{"formula": "RhInLa2O6", "sg": "P2_1/c", "xc": "r2SCAN", "magnitude of the In quadrupole coupling constant [MHz]": 29.1, "highest zero-field quadrupole resonance frequency of the In nuclei [MHz]": 4.79, "EFG V_zz (Rh) [×10²¹ V/m²]": -1.09, "asymmetry parameter η of the Rh EFG tensor": 0.73}
{"formula": "InCoSc2C", "sg": "P4/mmm", "xc": "r2SCAN", "magnitude of the Co quadrupole coupling constant [MHz]": 96.9, "highest zero-field quadrupole resonance frequency of the Co nuclei [MHz]": 20.8, "EFG V_zz (In) [×10²¹ V/m²]": -5.73, "asymmetry parameter η of the In EFG tensor": 0.87, "magnitude of the In quadrupole coupling constant [MHz]": 107, "highest zero-field quadrupole resonance frequency of the In nuclei [MHz]": 16.7}
{"formula": "PuLi2Rb2O4", "sg": "C2/m", "xc": "r2SCAN+U", "magnitude of the Li quadrupole coupling constant [MHz]": 0.124, "highest zero-field quadrupole resonance frequency of the Li nuclei [MHz]": 0.062}
{"formula": "Rh2Nb3Ta3", "sg": "R32", "xc": "r2SCAN", "magnitude of the Nb quadrupole coupling constant [MHz]": 69.8, "highest zero-field quadrupole resonance frequency of the Nb nuclei [MHz]": 11.6, "EFG V_zz (Rh) [×10²¹ V/m²]": -0.03}
{"formula": "ZnNb4B", "sg": "P4/mcc", "xc": "r2SCAN", "magnitude of the Zn quadrupole coupling constant [MHz]": 3.28, "highest zero-field quadrupole resonance frequency of the Zn nuclei [MHz]": 0.985, "EFG V_zz (B) [×10²¹ V/m²]": 1.19, "asymmetry parameter η of the B EFG tensor": 0.00, "magnitude of the B quadrupole coupling constant [MHz]": 1.17, "highest zero-field quadrupole resonance frequency of the B nuclei [MHz]": 0.584}
{"formula": "CaZnC2O6", "sg": "R-3", "xc": "r2SCAN", "magnitude of the Zn quadrupole coupling constant [MHz]": 1.57, "highest zero-field quadrupole resonance frequency of the Zn nuclei [MHz]": 0.472, "EFG V_zz (C) [×10²¹ V/m²]": 3.02, "asymmetry parameter η of the C EFG tensor": 0.00, "EFG V_zz (O) [×10²¹ V/m²]": 12.3, "asymmetry parameter η of the O EFG tensor": 0.95}
{"formula": "C14H10F3NO", "sg": "P-1", "xc": "r2SCAN+rVV10", "magnitude of the N quadrupole coupling constant [MHz]": 3.54, "highest zero-field quadrupole resonance frequency of the N nuclei [MHz]": 2.87}
{"formula": "Ba4NaB10O18BrF2", "sg": "P2_1/c", "xc": "r2SCAN", "magnitude of the Br quadrupole coupling constant [MHz]": 67.7, "highest zero-field quadrupole resonance frequency of the Br nuclei [MHz]": 34.0, "EFG V_zz (F) [×10²¹ V/m²]": 1.81, "asymmetry parameter η of the F EFG tensor": 0.91}